DFT results

1. NiTeS (P3m1), freestanding sheet, layer number N = 1: rVV10 cleavage energy E_cl 0.88 J m-2
2. delta-Sb2Te, antimony-site lutetium (site 1 of 3), 1 of 24 replaced: r2SCAN+D3(BJ) density of states N(E) averaged over approximately E_F ± 0.4 eV 0.222 states/eV per atom
3. Bi2Ba4S (C2/m), neutral native sulfur interstitial, 28-atom cell, μ_i = μ_i(pure element): revTPSS (remark: doubtful: it includes the strain energy of another functional's geometry) formation energy E_f -1.97 eV
4. Rh2RuYC (Cmmm), rhodium-site iridium, 1 of 12 replaced: DFT-HSE06 (remark: doubtful: it includes the strain energy of another functional's geometry) substitution energy 0.21 eV